- B2 Ba2 Fe2 Mg1 O18 P4 (No. 1): r2SCAN+U stiffness matrix element C24 -5.7 GPa, stiffness matrix element C25 -11.1 GPa, stiffness matrix element C26 8.8 GPa, stiffness matrix element C34 4.1 GPa, stiffness matrix element C35 -15.0 GPa, stiffness matrix element C36 -1.8 GPa
- Mg6Pd2Au (P42/mnm): r2SCAN stiffness matrix element C11 119 GPa, stiffness matrix element C12 37.3 GPa, stiffness matrix element C13 51.2 GPa, stiffness matrix element C33 103 GPa, stiffness matrix element C44 40.7 GPa, stiffness matrix element C66 15.2 GPa
- Ga3 La3 Zn8 (No. 12): r2SCAN stiffness matrix element C11 135 GPa, stiffness matrix element C12 39.3 GPa, stiffness matrix element C13 32.7 GPa, stiffness matrix element C22 144 GPa, stiffness matrix element C23 49.0 GPa, stiffness matrix element C33 130 GPa
- Ba1 F8 Sc2 (No. 5): r2SCAN stiffness matrix element C46 -14.0 GPa
- Sr5GeSb2 (Pnma): r2SCAN+rVV10 stiffness matrix element C44 28.3 GPa, stiffness matrix element C55 17.8 GPa, stiffness matrix element C66 26.8 GPa
- Cl5 Pu1 Rb2 (No. 62): r2SCAN+rVV10 stiffness matrix element C11 30.5 GPa, stiffness matrix element C12 16.6 GPa, stiffness matrix element C13 12.0 GPa, stiffness matrix element C22 48.0 GPa, stiffness matrix element C23 20.4 GPa, stiffness matrix element C33 33.0 GPa
- Hf2CrPd (P4/mmm): r2SCAN stiffness matrix element C11 210 GPa, stiffness matrix element C12 117 GPa, stiffness matrix element C13 110 GPa, stiffness matrix element C33 136 GPa, stiffness matrix element C44 71.2 GPa, stiffness matrix element C66 59.6 GPa
- C6H7IO3 (No. 4): r2SCAN+rVV10 stiffness matrix element C46 1.4 GPa
- C12H22N2O2S2 (P-1): r2SCAN+rVV10 stiffness matrix element C11 23.8 GPa, stiffness matrix element C12 10.0 GPa, stiffness matrix element C13 7.1 GPa, stiffness matrix element C22 18.7 GPa, stiffness matrix element C23 6.0 GPa, stiffness matrix element C33 49.3 GPa
- As1 Cu1 Ge1 Zr1 (No. 129): r2SCAN stiffness matrix element C11 243 GPa, stiffness matrix element C12 74.5 GPa, stiffness matrix element C13 81.5 GPa, stiffness matrix element C33 184 GPa, stiffness matrix element C44 74.7 GPa, stiffness matrix element C66 98.6 GPa
- Cu3 Ni1 Pd4 (No. 123): r2SCAN stiffness matrix element C11 288 GPa, stiffness matrix element C12 69.4 GPa, stiffness matrix element C13 161 GPa, stiffness matrix element C33 199 GPa, stiffness matrix element C44 97.4 GPa, stiffness matrix element C66 14.8 GPa
- Al1 Si2 Sr2 (No. 12): r2SCAN stiffness matrix element C46 -5.4 GPa
- Al4 Co1 Ge2 Y2 (No. 139): r2SCAN stiffness matrix element C11 210 GPa, stiffness matrix element C12 50.5 GPa, stiffness matrix element C13 38.5 GPa, stiffness matrix element C33 213 GPa, stiffness matrix element C44 61.6 GPa, stiffness matrix element C66 77.9 GPa
- Be1 S2 Zn1 (No. 31): r2SCAN stiffness matrix element C44 65.7 GPa, stiffness matrix element C55 63.1 GPa, stiffness matrix element C66 32.6 GPa
- Ga3 La2 Rh4 Zn1 (No. 115): r2SCAN stiffness matrix element C11 176 GPa, stiffness matrix element C12 85.6 GPa, stiffness matrix element C13 107 GPa, stiffness matrix element C33 169 GPa, stiffness matrix element C44 23.8 GPa, stiffness matrix element C66 35.6 GPa
- F6 K4 Pb1 (No. 167): r2SCAN stiffness matrix element C11 30.6 GPa, stiffness matrix element C12 23.1 GPa, stiffness matrix element C13 17.9 GPa, stiffness matrix element C33 59.4 GPa, stiffness matrix element C44 13.8 GPa, stiffness matrix element C14 3.8 GPa
- Mo1 O8 Sc2 Zr1 (No. 65): r2SCAN stiffness matrix element C11 458 GPa, stiffness matrix element C12 31.9 GPa, stiffness matrix element C13 138 GPa, stiffness matrix element C22 318 GPa, stiffness matrix element C23 123 GPa, stiffness matrix element C33 444 GPa
- Ra2B2O5 (P-1): r2SCAN stiffness matrix element C44 22.6 GPa, stiffness matrix element C55 27.3 GPa, stiffness matrix element C66 26.2 GPa, stiffness matrix element C14 -1.1 GPa, stiffness matrix element C15 2.4 GPa, stiffness matrix element C16 9.4 GPa
- Mg2 Sn1 Zn3 (No. 194): r2SCAN stiffness matrix element C11 132 GPa, stiffness matrix element C12 41.5 GPa, stiffness matrix element C13 33.3 GPa, stiffness matrix element C33 62.2 GPa, stiffness matrix element C44 16.3 GPa
- F4 Mn1 Sn1 (No. 2): r2SCAN+U stiffness matrix element C11 54.7 GPa, stiffness matrix element C12 11.7 GPa, stiffness matrix element C13 16.6 GPa, stiffness matrix element C22 53.9 GPa, stiffness matrix element C23 11.5 GPa, stiffness matrix element C33 66.5 GPa
- La3 Sb4 Y1 (No. 65): r2SCAN+rVV10 stiffness matrix element C44 22.6 GPa, stiffness matrix element C55 63.3 GPa, stiffness matrix element C66 22.5 GPa
- C6 Co1 Cs2 K1 N6 (No. 14): r2SCAN stiffness matrix element C11 21.5 GPa, stiffness matrix element C12 16.8 GPa, stiffness matrix element C13 11.7 GPa, stiffness matrix element C22 29.5 GPa, stiffness matrix element C23 10.9 GPa, stiffness matrix element C33 28.1 GPa
- Ca3 Ge4 Zn2 (No. 12): r2SCAN stiffness matrix element C11 92.1 GPa, stiffness matrix element C12 47.8 GPa, stiffness matrix element C13 28.2 GPa, stiffness matrix element C22 130 GPa, stiffness matrix element C23 19.3 GPa, stiffness matrix element C33 125 GPa
- Nb5 P4 Pd4 (No. 87): r2SCAN stiffness matrix element C16 4.2 GPa
- SrAuP (P-6m2): r2SCAN stiffness matrix element C11 154 GPa, stiffness matrix element C12 56.2 GPa, stiffness matrix element C13 36.1 GPa, stiffness matrix element C33 95.2 GPa, stiffness matrix element C44 33.0 GPa
- C14H11BrO2S (No. 4): r2SCAN+rVV10 stiffness matrix element C46 -0.9 GPa
- Ge3 La2 Mg6 (No. 189): r2SCAN stiffness matrix element C11 108 GPa, stiffness matrix element C12 24.7 GPa, stiffness matrix element C13 31.5 GPa, stiffness matrix element C33 112 GPa, stiffness matrix element C44 45.9 GPa
- fcc copper: r2SCAN stiffness matrix element C11 202 GPa, stiffness matrix element C12 144 GPa, stiffness matrix element C44 91.4 GPa [observed: C11 = 176.2 GPa (fcc), C12 = 121.4 GPa (fcc), C44 = 75.3 GPa (fcc)]
- Al1 In5 Sr1 (No. 123): r2SCAN stiffness matrix element C11 68.7 GPa, stiffness matrix element C12 25.3 GPa, stiffness matrix element C13 31.0 GPa, stiffness matrix element C33 64.9 GPa, stiffness matrix element C44 18.1 GPa, stiffness matrix element C66 17.5 GPa
- rubidium calcium fluorocarbonate (No. 189): r2SCAN stiffness matrix element C11 104 GPa, stiffness matrix element C12 44.7 GPa, stiffness matrix element C13 22.8 GPa, stiffness matrix element C33 109 GPa, stiffness matrix element C44 16.4 GPa
- Ag3 Mg2 O6 Sb1 (No. 151): r2SCAN stiffness matrix element C11 194 GPa, stiffness matrix element C12 59.8 GPa, stiffness matrix element C13 62.1 GPa, stiffness matrix element C33 396 GPa, stiffness matrix element C44 12.0 GPa, stiffness matrix element C15 0.2 GPa
- zinc metavanadate (No. 2): r2SCAN stiffness matrix element C24 3.1 GPa, stiffness matrix element C25 -0.9 GPa, stiffness matrix element C26 -20.5 GPa, stiffness matrix element C34 3.1 GPa, stiffness matrix element C35 -13.1 GPa, stiffness matrix element C36 -26.8 GPa